First-principles data

formula, symmetry, case, expt., functional, remark, result
GeBi2S2Te2, R3m, -, -, DFT-LDA, -, E_form -0.28 eV atom⁻¹
AgAu2AsS4, I-42m, -, -, r²SCAN, -, volume 22.3 Å3/atom
Nb4C2SiSn, P-6m2, -, -, PET-OMAD-S (machine-learned potential), -, E_form -0.58 eV atom⁻¹
Al2CaB2O7, R32, -, -, SCAN, -, calculated lowest direct band-gap energy E_dir 5.276 eV
strontia, F-43m, at the lattice parameters of BaO, "unstrained SrO (NaCl type, Fm-3m): smallest direct gap = 5.79 eV (single crystal, 2 K, direct gap at X point)", r2SCANh, -, calculated lowest direct band-gap energy E_dir 3.685 eV
ScKSe2, P-3m1, -, -, r²SCAN, -, static k value 13.7
ZnMgTi2Sc4N2, I4/mmm, -, -, PET-OMat-S (machine-learned potential), doubtful: the cell and its end members may not have kept one structure, "E_mix (ref. Sc2TiZnN and Sc2TiMgN, both P4/mmm) 9.446 meV per atom"
Mo2CoB2, Immm, -0.5% biaxial strain in the (001) plane, -, HISS, -, volume 9.8 Å3/atom